{"formula": "PtCoSi", "sg": "No. 129", "case": "-0.75% uniaxial strain parallel to [001]", "xc": "r2SCAN", "atomic volume [Å³/atom]": 12.6}
{"formula": "Mg2Pb2SSe3", "sg": "No. 99", "case": "-1.5% (110) biaxial strain", "xc": "M06-SX", "calculated E_g^dir [eV]": 1.654}
{"formula": "Ga4NP2As", "sg": "No. 8", "xc": "SOGGA", "calculated bandgap [eV]": 0.00}
{"formula": "Zr5S4", "sg": "No. 87", "case": "-0.75% (001) biaxial strain", "xc": "r2SCAN", "calculated bandgap [eV]": 0.00}
{"formula": "La2Lu2SiGeO", "sg": "Cmmm", "xc": "HISS", "near-Fermi-level density of states (DOS, window half-width ≈ 0.4 eV) [states/eV per atom]": 0.580}
{"formula": "Ba4Ni", "sg": "Fdd2", "xc": "r2SCAN", "near-Fermi-level density of states (DOS, window half-width ≈ 0.2 eV) [states/eV per atom]": 0.825}
{"formula": "LaAgRb2Cl6", "sg": "No. 225", "case": "-0.75% (110) biaxial strain", "xc": "HSE06@PBE", "calculated E_g^dir [eV]": 5.533}
{"formula": "C5H4N2Se2", "sg": "No. 11", "case": "+1% (010) biaxial strain", "xc": "r2SCAN+D3(BJ)", "atomic volume [Å³/atom]": 12.0}
{"formula": "Pd8Te", "sg": "No. 139", "case": "+2.25% uniaxial strain parallel to [110]", "xc": "HSE06", "calculated bandgap [eV]": 0.00}
{"formula": "FeHf3", "sg": "No. 62", "xc": "LAK", "remark": "doubtful: it includes the strain energy of another functional's geometry", "relative energy E_rel (reference: Cmcm structure) [meV/atom]": 38.38}
{"formula": "NiIr2", "sg": "No. 164", "case": "(11-20) in-plane biaxial strain of +1.5%, no out-of-plane cell relaxation", "xc": "HSE06", "calculated bandgap [eV]": 0.00}
{"formula": "ZrWSe4", "sg": "P2/m", "xc": "revTPSS", "near-Fermi-level density of states (DOS, window half-width ≈ 0.2 eV) [states/eV per atom]": 0.549}
{"formula": "V6O", "sg": "No. 162", "xc": "HSE06", "E_f [eV per atom]": -0.46}
{"formula": "Mg5TeSe4", "sg": "No. 71", "case": "(100) in-plane biaxial strain of +2%, no out-of-plane cell relaxation", "xc": "HSE06", "average nearest-neighbor distance ⟨d_NN⟩ [Å]": 2.746, "distance from selenium to the closest atom in its first coordination shell [Å]": 2.714, "longest Se–X distance (X = first-shell neighbor) [Å]": 2.843}
{"formula": "Sn4AgAu3", "sg": "No. 146", "xc": "SevenNet-l3i5 (machine-learned potential)", "E_f [eV per atom]": -0.08}
{"formula": "AlIn3P3As", "sg": "No. 8", "xc": "HSE06@PBE", "calculated bandgap [eV]": 1.59}